We ran r2SCAN with half a core hole on an O atom (of a hydroxyl; neighbours In at 2.09 Å (which has 5 O), In at 2.14 Å (6 O), In at 2.52 Å (7 O); H at 0.996 Å; 1.0 Å from the defect) at interstitial H (charge +1; as a hydroxyl; nearest metals Zn at 2.5 Å, In at 2.6 Å, In at 2.6 Å, In at 2.7 Å and Ga at 2.9 Å) in amorphous InGaZnO4 with a low mass density of 5.53 g cm⁻³ (1 eV broadening, energy scale calibrated to ZnO's measured peak) (remark: such values missed their lab check; a learned potential made the glass) and found that its O K-edge absorption onset at a cross section of 0.25 Mb is 532.70 eV, its absorption-weighted mean photon energy ⟨E⟩ at the O K edge from 528 to 548 eV is 540.14 eV, its O K-edge XAS peak position (1st of 2 peaks) is 534.3 eV and its E_peak (O K-edge XAS, 2nd of 2 peaks) is 540.7 eV. We ran LAK with a full core hole on r2SCAN geometries on an O atom (neighbours In at 2.10 Å (which has 5 O), In at 2.12 Å (6 O), Zn at 2.13 Å (5 O), In at 2.14 Å (6 O)) in amorphous multicomponent oxide with In, Ga and Zn cations in a mole ratio of 5:1:3 (defect-free, quenched sample 4, 1 eV broadening, energy scale calibrated to ZnO's measured peak) (remark: such values missed their lab check; a learned potential made the glass) and found that its O K-edge absorption onset at a cross section of 0.25 Mb is 531.49 eV, its absorption-weighted mean photon energy ⟨E⟩ at the O K edge from 528 to 548 eV is 538.23 eV, its O K-edge XAS peak position (1st of 2 peaks) is 533.9 eV and its E_peak (O K-edge XAS, 2nd of 2 peaks) is 539.9 eV. When the mean spectrum of 32 random O atoms in amorphous In-Zn oxide (In:Zn = 1:1) (defect-free, 1 eV broadening, energy scale calibrated to ZnO's measured peak) is calculated with LAK with a full core hole on r2SCAN geometries (remark: such values missed their lab check; a learned potential made the glass), the O K-edge absorption onset at a cross section of 0.25 Mb is 531.49 eV, the absorption-weighted mean photon energy ⟨E⟩ at the O K edge from 528 to 548 eV is 538.27 eV, the O K-edge XAS peak position (1st of 2 peaks) is 533.6 eV and the E_peak (O K-edge XAS, 2nd of 2 peaks) is 537.3 eV. We ran r2SCAN with a full core hole on an O atom (neighbours Ga at 1.93 Å (which has 4 O), Ga at 1.94 Å (4 O), Ga at 2.07 Å (5 O), Ga at 2.30 Å (5 O)) in amorphous Ga2O3 (defect-free, quenched sample 1, 1 eV broadening, energy scale calibrated to ZnO's measured peak) (remark: such values missed their lab check; a learned potential made the glass) and found that its O K-edge absorption onset at a cross section of 0.25 Mb is 533.05 eV, its absorption-weighted mean photon energy ⟨E⟩ at the O K edge from 528 to 548 eV is 538.32 eV, its O K-edge XAS peak position (1st of 2 peaks) is 534.5 eV and its E_peak (O K-edge XAS, 2nd of 2 peaks) is 538.9 eV. We ran LAK with a full core hole on r2SCAN geometries on the mean spectrum of 8 random O atoms in amorphous multicomponent oxide with In, Ga and Zn cations in a mole ratio of 2:1:2 (defect-free, quenched sample 2, 1 eV broadening, energy scale calibrated to ZnO's measured peak) (remark: such values missed their lab check; a learned potential made the glass) and found that its O K-edge absorption onset at a cross section of 0.25 Mb is 531.65 eV, its absorption-weighted mean photon energy ⟨E⟩ at the O K edge from 528 to 548 eV is 538.40 eV, its O K-edge XAS peak position (1st of 2 peaks) is 533.9 eV and its E_peak (O K-edge XAS, 2nd of 2 peaks) is 537.0 eV. We ran r2SCAN with a full core hole on an O atom (neighbours Zn at 1.93 Å (which has 4 O), Zn at 1.95 Å (4 O), Zn at 2.02 Å (4 O), Zn at 2.07 Å (4 O)) in amorphous multicomponent oxide with In, Ga and Zn cations in a mole ratio of 1:1:4 (defect-free, quenched sample 2, rearranged to a lower form, 1 eV broadening, energy scale calibrated to ZnO's measured peak) (remark: such values missed their lab check; a learned potential made the glass) and found that its O K-edge absorption onset at a cross section of 0.25 Mb is 532.34 eV, its absorption-weighted mean photon energy ⟨E⟩ at the O K edge from 528 to 548 eV is 538.70 eV, its O K-edge XAS peak position (1st of 3 peaks) is 533.9 eV, its E_peak (O K-edge XAS, 2nd of 3 peaks) is 536.4 eV and its hν at O K-edge XAS peak 3 of 3 is 542.1 eV. We ran r2SCAN with half a core hole on an O atom (neighbours In at 2.15 Å (which has 5 O), In at 2.15 Å (5 O), In at 2.18 Å (5 O), In at 2.41 Å (5 O)) in amorphous In2O3 (defect-free, quenched sample 2, 1 eV broadening, energy scale calibrated to ZnO's measured peak) (remark: such values missed their lab check; a learned potential made the glass) and found that its O K-edge absorption onset at a cross section of 0.25 Mb is 531.08 eV, its absorption-weighted mean photon energy ⟨E⟩ at the O K edge from 528 to 548 eV is 538.49 eV, its O K-edge XAS peak position (1st of 3 peaks) is 532.9 eV, its E_peak (O K-edge XAS, 2nd of 3 peaks) is 538.5 eV and its hν at O K-edge XAS peak 3 of 3 is 544.6 eV. When an O atom (neighbours In at 2.05 Å (which has 5 O), In at 2.15 Å (5 O), In at 2.31 Å (6 O), In at 2.54 Å (6 O); 2.59 Å from the defect) at an O vacancy (charge +2; the missing O was bonded to 3 In and 1 Zn; nearest metals In at 2.4 Å, In at 2.5 Å, Zn at 2.7 Å, In at 2.9 Å and Zn at 3.1 Å) in amorphous In-Ga-Zn oxide (In:Ga:Zn = 5:1:6) (1 eV broadening, energy scale calibrated to ZnO's measured peak) is calculated with LAK with a full core hole on r2SCAN geometries (remark: such values missed their lab check; a learned potential made the glass), the O K-edge absorption onset at a cross section of 0.25 Mb is 530.26 eV, the absorption-weighted mean photon energy ⟨E⟩ at the O K edge from 528 to 548 eV is 537.71 eV, the O K-edge XAS peak position (1st of 4 peaks) is 530.7 eV, the E_peak (O K-edge XAS, 2nd of 4 peaks) is 533.2 eV, the hν at O K-edge XAS peak 3 of 4 is 537.7 eV and the position of the 4th of 4 absorption peaks at the O K edge is 539.5 eV.